{"formula": "GeSi5C5Sn", "sg": "No. 156", "xc": "DFT-r2SCAN", "DOS within ~0.4 eV of E_F [states/eV per atom]": 0.102}
{"formula": "Pd2PtSn4", "sg": "No. 12", "xc": "DFT (LDA)", "DOS within ~0.4 eV of E_F [states/eV per atom]": 0.369}
{"formula": "Sc4Au4CuAg3", "sg": "No. 107", "xc": "r2SCAN+SOC", "DOS within ~0.4 eV of E_F [states/eV per atom]": 0.339, "mixing energy relative to ScAuAg and ScAuCu in the P4/mmm structure [meV atom⁻¹]": 8.399}
{"formula": "Sc3Co2Ni", "sg": "No. 123", "xc": "DFT (LDA)", "DOS within ~0.4 eV of E_F [states/eV per atom]": 0.695, "spin polarization around the Fermi energy [%]": 2.10, "highest spin moment of any atom [μB]": 0.208}